DFT results

tetragonal TbCu2Ge2 (I4/mmm, No. 139) by r²SCAN → unscreened Drude plasma frequency ħω_p 4.94 eV, lowest bare plasma energy over all polarisations 4.82 eV, ħω of the lowest plasmon 16.12 eV, LSPR quality factor −ε′/ε″ (λ = 633 nm) 0.09, solar energy absorption of an opaque layer 45 %, visible light transmittance of a 10 nm film 30 %
Zr<sub>6</sub>GeTe<sub>2</sub> (P-62m) by r²SCAN → number of 5s electrons per tellurium atom in filled states 1.6, occupied Te 5s band center relative to the Fermi level -13.36 eV, number of 5p electrons per tellurium atom in filled states 4.2, occupied Te 5p band center relative to the Fermi level -5.32 eV